| crystal | symmetry | method | remark | result |
|---|---|---|---|---|
| Mg2PdAu2 | C2/m | r²SCAN | elastically unstable | elastic tensor component C44 30.9 GPa; elastic tensor component C55 35.8 GPa; elastic tensor component C66 34.7 GPa; elastic tensor component C15 31.1 GPa; elastic tensor component C25 -36.6 GPa; elastic tensor component C35 1.1 GPa |
| Ba2AgPtO6 | I4/m | r²SCAN | - | elastic tensor component C16 -3.0 GPa |